Simulation summary

[r2SCAN+rVV10] (001) monoclinic NiCu2Sn4 surface [C2/m], 10.3 Å thick layer: specific surface energy = 0.91 J m⁻²
[MACE-MPA-0 (machine-learned potential)] (001) orthorhombic ZrPtGe surface [Pnma], 15.3 Å thick layer: specific surface energy = 1.84 J m⁻²
[r²SCAN] (001) orthorhombic BiAlO3 surface [Pcca], 19.6 Å thick layer: specific surface energy = 1.71 J m⁻²
[HSE] La3CoAl3Si2 [P-62m], (10-10) surface, 12.2 Å film (remark: doubtful: it includes the strain energy of another functional's geometry): specific surface energy = 1.11 J m⁻²
[rMS-RPBEl] (110) tetragonal ScTiCo2 surface [P4/mmm], 6.3 Å thick layer (remark: doubtful: it includes the strain energy of another functional's geometry): specific surface energy = 2.01 J m⁻²
[MACE-MPA-0 (machine-learned potential)] (100) orthorhombic Mo2CoB2 surface [Immm], 9.4 Å thick layer: specific surface energy = 3.81 J m⁻²
[BLYP] (010) orthorhombic NbPd2 surface [Immm], 9.8 Å thick layer (remark: doubtful: it includes the strain energy of another functional's geometry): specific surface energy = 1.76 J m⁻²
[MACE-MPA-0 (machine-learned potential)] (11-20) hexagonal Sc2GeTe surface [P6_3/mmc], 4.0 Å thick layer (remark: doubtful): specific surface energy = 0.78 J m⁻²